Simulation summary

When vacancy-assisted Ag migration in AlRh [No. 221] (on Rh's site, paired with a vacancy of Rh) is calculated with RPBE on r2SCAN geometries (remark: not checked against measurements), the vacancy–solute binding energy, positive for attraction is 0.15 eV.
When vacancy-assisted Ta migration in CW2 [No. 162] (on W's site, paired with a vacancy of W) is calculated with optB86b-vdW on r2SCAN geometries (remark: not checked against measurements), the vacancy–solute binding energy, positive for attraction is 0.04 eV.
We ran RPBE on r2SCAN geometries on vacancy-assisted Si migration in NTa [No. 189] (on Ta's site, paired with a vacancy of Ta) (remark: not checked against measurements; may not be converged with the cell's size) and found that its vacancy–solute binding energy, positive for attraction is -0.04 eV.
When Cd migration by the vacancy mechanism in ZrC [Fm-3m] (on C's site, paired with a vacancy of C) is calculated with PBEsol on r2SCAN geometries (remark: not checked against measurements), the vacancy–solute binding energy, positive for attraction is 0.12 eV.
We ran DFT-r2SCAN on vacancy-assisted Rh migration in NZr [No. 225] (on Zr's site, paired with a vacancy of Zr) (remark: not checked against measurements) and found that its vacancy–solute binding energy, positive for attraction is -0.07 eV.
We ran optB86b-vdW on r2SCAN geometries on vacancy-assisted Be migration in AlCTa2 [No. 194] (on Al's site, paired with a vacancy of Al) (remark: not checked against measurements) and found that its vacancy–solute binding energy, positive for attraction is -0.06 eV.
When vacancy-assisted Mn migration in AlOs [No. 221] (on Os's site, paired with a vacancy of Os) is calculated with RPBE on r2SCAN geometries (remark: not checked against measurements), the vacancy–solute binding energy, positive for attraction is 0.07 eV.
We ran DFT-r2SCAN on Zr migration by the vacancy mechanism in VN [P-6m2] (on V's site, paired with a vacancy of V) (remark: not checked against measurements; a structure wasn't relaxed in its final electronic state) and found that its vacancy–solute binding energy, positive for attraction is 1.04 eV.
When vacancy-assisted La migration in NTi [No. 225] (on Ti's site, paired with a vacancy of Ti) is calculated with RPBE on r2SCAN geometries (remark: not checked against measurements), the vacancy–solute binding energy, positive for attraction is 0.23 eV.
When vacancy-assisted Pd migration in CHf [No. 225] (on C's site, paired with a vacancy of C) is calculated with optB86b-vdW on r2SCAN geometries (remark: not checked against measurements), the vacancy–solute binding energy, positive for attraction is 0.17 eV.
We ran DFT-r2SCAN on vacancy-assisted Bi migration in IrO2 [No. 136] (on Ir's site, paired with a vacancy of Ir) (remark: not checked against measurements) and found that its vacancy–solute binding energy, positive for attraction is 0.56 eV.
When vacancy-assisted Cd migration in NTi2 [No. 136] (on Ti's site, paired with a vacancy of Ti) is calculated with optB86b-vdW on r2SCAN geometries (remark: not checked against measurements; the host rearranges differently round the pair and the lone vacancy), the vacancy–solute binding energy, positive for attraction is 1.21 eV.